DFT results

Sc5HfNi6 (Immm) by DFT (r2SCAN) -> plasma frequency 5.50 eV, rms Fermi velocity 5.15 ×10⁵ m/s, resistivity times mean free path 8.74 ×10⁻¹⁶ Ω m², lowest plasma frequency 5.15 eV, highest plasma frequency 5.79 eV, resistivity times mean free path along best axis 7.99 ×10⁻¹⁶ Ω m²
ordered CaNi₂Sb₀.₅As₁.₅ (P4̄m2) by DFT (r2SCAN) -> plasma frequency 3.74 eV, rms Fermi velocity 4.02 ×10⁵ m/s, resistivity times mean free path 15.4 ×10⁻¹⁶ Ω m², lowest plasma frequency 3.25 eV, highest plasma frequency 3.96 eV, resistivity times mean free path along best axis 13.6 ×10⁻¹⁶ Ω m²